Within HISS, U3O8 (triuranium octoxide) (Cmmm) ((010) biaxial strain, ε = +0.75%) is found to have a maximum spin magnetic moment on a single atom of 0.853 μ_B.